{"compound": "cadmium tin arsenide CdSn₂As₂", "space_group": "I4₁/amd, No. 141", "system": "elements: metals", "method": "r2SCAN+rVV10", "energy cost of the most favourable interchange of two atoms of different species [eV]": 0.34}
{"compound": "AlSiPo", "space_group": "R-3m", "method": "r²SCAN", "energy cost of the most favourable interchange of two atoms of different species [eV]": 0.86}
{"compound": "Ba₃Mg₄Sn₄ intermetallic", "space_group": "Immm, No. 71", "method": "r²SCAN", "energy cost of the most favourable interchange of two atoms of different species [eV]": 1.95}
{"compound": "Cd4Te2SeS", "space_group": "I-42m", "method": "r2SCAN+rVV10", "energy cost of the most favourable interchange of two atoms of different species [eV]": 3.31}
{"compound": "full-Heusler Co₂ZrSn", "method": "r²SCAN", "energy cost of the most favourable interchange of two atoms of different species [eV]": 2.88}
{"compound": "thallium neodymium selenide TlNdSe₂", "space_group": "R3̄m, No. 166", "method": "HSE06", "energy cost of the most favourable interchange of two atoms of different species [eV]": 2.12}
{"compound": "CuSi2Sb3", "space_group": "Cc", "method": "r²SCAN", "energy cost of the most favourable interchange of two atoms of different species [eV]": 0.22}
{"compound": "Ta₈Fe intermetallic", "space_group": "I4/mmm, No. 139", "method": "r²SCAN", "energy cost of the most favourable interchange of two atoms of different species [eV]": 0.36}
{"compound": "dysprosium rhodium antimonide Dy₃Rh₈Sb₄", "space_group": "Fm3̄m, No. 225", "method": "r²SCAN", "energy cost of the most favourable interchange of two atoms of different species [eV]": 0.99}
{"compound": "iron cobalt germanide Fe₄CoGe₂", "space_group": "R3̄m, No. 166", "method": "r²SCAN", "energy cost of the most favourable interchange of two atoms of different species [eV]": -0.10}
{"compound": "Fe₃Pt₄Cu intermetallic", "space_group": "P4/mmm, No. 123", "system": "elements: metals", "method": "r²SCAN", "energy cost of the most favourable interchange of two atoms of different species [eV]": -0.02}
{"compound": "In₂TeSe₄", "space_group": "I4/m, No. 87", "method": "r2SCAN+rVV10", "energy cost of the most favourable interchange of two atoms of different species [eV]": 2.13}